Calculated properties

Q: What does RPBE//rev-vdW-DF2 give for the reaction cyclo[CCHCHCHCH]* → cyclo[CCCHCHCH]* + H* on Si-terminated ZrSi2(021) (axes c < a < b) (remark: not checked against measurements)?
A: The ΔrE for separately adsorbed species is -0.27 eV.

Task: estimate the optB88-vdW//rev-vdW-DF2 result for the surface reaction CHCHCHCHC(C)O(ads) + O(ads) → CCHCHCHC(C)O(ads) + OH(ads) on Ir(211) (remark: not checked against measurements).
Answer: ΔrE for separately adsorbed species 0.15 eV

Task: estimate the optB88-vdW//rev-vdW-DF2 result for the reaction SiHCl2* → SiCl2* + H* on W(110) (remark: not checked against measurements).
Answer: ΔrE for separately adsorbed species -0.12 eV

Task: estimate the HSE06-D3(BJ)//r2SCAN+rVV10 result for the reaction Si-H* + MoCp2H2 → Si-MoH(C5H5)2* + H2 (MoCp2H2 = bis(cyclopentadienyl)dihydridomolybdenum) on dimerized Si(100)-(2×1) surface saturated with one H atom per dimer atom (1.18 nm² cell) (remark: not checked against measurements).
Answer: ΔE, separated reactants → adsorbed products -1.04 eV, ΔEr for non-interacting reactants going to non-interacting products -0.96 eV and desorption energy E_des of the gas-phase product 0.08 eV

Q: What does RPBE//rev-vdW-DF2 give for the reaction dmap* → CH3N(CH3)CH2CH(CH2)O* + H* on Al-terminated θ-CuAl2(001) (dmap: 1-dimethylamino-2-propoxide) (remark: not checked against measurements; the surface itself rearranges)?
A: The ΔrE for separately adsorbed species is 0.32 eV.

Q: What does RPBE//rev-vdW-DF2 give for the reaction AlCl2F* → AlCl2* + F* on Al-terminated γ-TiAl(110) (remark: this method puts whole depositions too far uphill)?
A: The ΔrE for separately adsorbed species is 0.39 eV.

Q: What does rev-vdW-DF2//r2SCAN+rVV10 give for the reaction N-H* + HBpin → N-B(pin)* + H2 (HBpin = pinacolborane) on amorphous Si₃N₄ with 4.3×10¹⁴ cm⁻² NH₂ and 4.3×10¹⁴ cm⁻² NH (1.16 nm² cell) (remark: not checked against measurements; its edge-sharing tetrahedra may be unusually reactive; one patch of a glass that a learned potential made; the slab has a lower form)?
A: The ΔE, separated reactants → adsorbed products is -1.12 eV, the ΔEr for non-interacting reactants going to non-interacting products is -1.05 eV, the overall energy change from isolated reactants to isolated products (with annealing of the surface) is -1.16 eV and the desorption energy E_des of the gas-phase product is 0.07 eV.

Q: What does r2SCAN+rVV10//rev-vdW-DF2 give for the surface reaction Mo(CH₂CHCH₂)₂(ads) + O(ads) → Mo(CH₂CHCH₂)(ads) + CH₂CH(CH₂)O(ads) on Mo(110) (remark: this method puts whole depositions too far uphill)?
A: The ΔrE for separately adsorbed species is 2.34 eV.

Task: estimate the optB88-vdW//r2SCAN+rVV10 result for the reaction [C2H5O]* + Ru(tmm)(CO)3 → [C2H5O]Ru(tmm)(CO)2* + CO (Ru(tmm)(CO)3 = tricarbonyl(trimethylenemethane)ruthenium) at a full inhibitor layer of ethanol (bound by EtOH + OH* → C2H5O* + H2O; 4.1 per nm²) on amorphous TiO2 with 4.1 OH per nm² (1.46 nm² cell) (remark: not checked against measurements; one patch of a glass that a learned potential made; the separated products may be too high).
Answer: ΔEr for non-interacting reactants going to non-interacting products 0.61 eV

Task: estimate the RPBE//r2SCAN+rVV10 result for the ligand transfer F* + AlCl(CH3)2 → Cl* + AlF(CH3)2, which hands Cl to a top Ga atom (originally bonded to 5 F) on GaF₃(011̄2) at its fivefold site (2.01 nm² cell) (remark: not checked against measurements; the ligand ends on another atom).
Answer: energy change of reaction, separated reactants to products after desorption -0.33 eV

Task: estimate the optB88-vdW//rev-vdW-DF2 result for SiCl₃* dissociation to SiCl₂* and Cl* on Mo/Si-terminated t-MoSi₂(110) (remark: not checked against measurements).
Answer: ΔrE for separately adsorbed species -0.08 eV

Q: What does HSE06-D3(BJ)//r2SCAN+rVV10 give for the reaction O-H* + Hf(NMe2)4 → O-Hf(NMe2)3* + HNMe2 (Hf(NMe2)4 = tetrakis(dimethylamido)hafnium) at a full inhibitor layer of aniline (bound by aniline + OH* → C6H6N* + H2O; 3.6 per nm²) on model of the native oxide film on cobalt, wurtzite CoO(0001) with bridging OH at a surface density of 5.7 nm⁻² (1.40 nm² cell) (remark: not checked against measurements; a product has no bond to the surface, and might desorb; a surface atom is drawn up, over an unknown barrier)?
A: The ΔE, separated reactants → adsorbed products is -0.28 eV and the ΔEr for non-interacting reactants going to non-interacting products is -0.01 eV.